bare amorphous InGaZnO4, O atom (bonded to H and O, and to Zn of the surface; donating an H bond to O) of intact adsorbed H2O2, coverage 0.86 per nm²; HSE06 ΔSCF on r²SCAN+rVV10 geometries (remark: its lab check passed, but had no case like this; one small patch, and a learned potential made the glass; at best metastable, as a reacted form is lower; less sure, as electrons probably drifted into a level that the hole pulls down); oxygen 1s ionisation energy referred to the adsorbate-free surface's vacuum level after calibration against a single measured line 539.59 eV; EB(O 1s) − EB(substrate O 1s) 3.55 eV
amorphous SiO₂ at 4.1 OH per nm² with surface O-WF₅* formed via O-H* + WF₆ → O-WF₅* + HF, reaction WF5* + H2 → WHF4* + HF, 1.45 nm² cell; HSE06-D3(BJ)//r²SCAN+rVV10 (remark: not checked against measurements; one patch of a glass that a learned potential made; the reference surface relaxed to a lower form; the slab has a lower form); transition-state energy relative to the adsorbed state 1.68 eV; transition-state energy relative to the separated reactants 1.61 eV; reaction energy from the separated reactants to the adsorbed products 1.07 eV; ΔE_rxn (separated reactants → separated products) 1.25 eV; reaction energy including product desorption, relative to the separated reactants, with the surface annealed 1.16 eV; by-product desorption energy 0.19 eV